Simulation summary

Crystal; Symmetry; Case; Theory; Remark; Result
NiRuP₄; P2₁; -; r²SCAN; -; net magnetic moment μ 0.0 μB/atom
LiSrH₂Br; P4/nmm; -; r²SCAN; -; net magnetic moment μ 0.0 μB/atom
Ca6HgSI6Br6; R-3; -; r²SCAN; -; heat of formation -1.9 eV atom⁻¹
LiCd₂BrCl₄; P3̄m1; -; r2SCAN, of the electrons alone, at long wavelengths; -; "linear birefringence 0.139; real part of the refractive index 1.786"
TlAlO₂; R32; Va_Tl defect; the study of a defect (r2SCAN, against HSE06's band edges, with one trapped carrier's self-interaction removed); -; formation energy of the defect with the Fermi level at mid-gap, under growth conditions that favour it -0.21 eV
SrCa₂Mg₆N₆; P3̄1m; share: 20; PBE0 with 20% exact exchange; -; PBE0 band gap with 20% exact exchange 3.41 eV
RbCaH3; Pm-3m; -; HSE06; -; calculated E_gap 4.5 eV
Ba₃VPt₄; I4̄3m; wavelength: 633, thickness: 10; r²SCAN; -; "C* value in CIELAB colour space 2; solar absorption efficiency of a flat surface 60 %; luminous transmittance in daylight (10 nm film) 25 %; width of the energy window where the principal components of Re ε differ in sign 0.00 eV; 633 nm reflectivity contrast between light polarizations 1 points"
rhombohedral perovskite cesium germanium tribromide; -; start: r²SCAN; GW (G0W0@r2SCAN); -; calculated E_gap 2.8 eV
ZrNbRh₆; P6₃/mmc; -; r²SCAN; -; mean atomic volume 15 Å³/atom
Ga₄Se₃S; P3m1; -; vdW-DF-cx; -; "crystallographic density Dx 4.78 g/cc; energy relative to the most stable decomposition products 8 meV atom⁻¹"
SrCa₂Cd₂; P4/mbm; -; r²SCAN; -; "crystallographic density Dx 3.87 g/cc; energy relative to the most stable decomposition products 30 meV atom⁻¹; cohesive energy 1.89 eV atom⁻¹; total density of states (TDOS) at EF 0.80 per eV per atom"
PbGe5Te6; P3m1; -; r2SCAN+rVV10, at 0 K, by one route; -; Ps 61.9 μC/cm²
anatase-type zirconium dioxide; -; temperature: 600; Boltzmann equation in PET-MAD, on a structure that the potential relaxed and DFT didn't; -; "ratio of coherences' conductivity κC to total lattice thermal conductivity at 600 K (Boltzmann equation, machine-learned force field) 14 %; four-phonon scattering fraction for heat-carrying phonons at 600 K (BTE, MLIP) 22 %; mean free path above which phonons carry half of the heat at 600 K (Boltzmann transport, machine-learned potential) 3.9 nm"
Lu3Th; Pm-3m; -; r²SCAN; -; mean atomic volume 30 Å³/atom
ScOF (scandium oxyfluoride); Imma; -; r²SCAN; without LO-TO splitting; ω_max(Γ) 584 cm⁻¹
NiAs-type titanium arsenide; -; -; r²SCAN; -; heat of formation -1.1 eV atom⁻¹
Sc₅Pt₄Si₆; Immm; -; r²SCAN; -; mean atomic volume 17 Å³/atom
La3Po4; I-43d; -; r2SCAN+rVV10; -; mean atomic volume 35 Å³/atom
CsLuS₂; P6₃/mmc; -; r2SCAN+rVV10; -; "crystallographic density Dx 5.67 g/cc; energy relative to the most stable decomposition products -88 meV atom⁻¹; cohesive energy 5.00 eV atom⁻¹"
LiNbO3-type FeInO₃; R3c; -; r2SCAN+U; -; net magnetic moment μ 0.0 μB/atom
L10 TiGa; P4/mmm; -; r2SCAN, from the optical spectrum; -; Drude plasma frequency 5.06 eV
M'-dysprosium tantalate; -; -; r²SCAN; -; bulk modulus B 165 GPa
CsClF₄; Cmmm; -; HSE06; -; heat of formation -1.4 eV atom⁻¹
TiO(C₂O₄); Imm2; -; r2SCAN+rVV10; without LO-TO splitting; ω_max(Γ) 1663 cm⁻¹
Mg₃OsH₈; P3̄m1; -; r²SCAN; -; heat of formation -0.3 eV atom⁻¹
CaCoSi; P4/nmm; -; r2SCAN+rVV10; -; net magnetic moment μ 0.0 μB/atom
Ti₂TaN; R3̄m; -; linear response in PBEsol; -; λep 0.50
CaY₅As₄; R3̄m; -; r²SCAN; -; calculated E_gap 0.0 eV
Sr₂AlSbO₆; I4/m; -; r²SCAN; -; heat of formation -2.8 eV atom⁻¹
CdCN₂ (cadmium cyanamide); R3̄m; -; HSE06, on the structure from r2SCAN, of the electrons alone, at long wavelengths; -; "optical birefringence from the HSE06 hybrid functional 0.631; HSE06 refractive index 1.997"
Rb₃SnSbH₂; R3m; -; r2SCAN+rVV10; -; heat of formation -0.3 eV atom⁻¹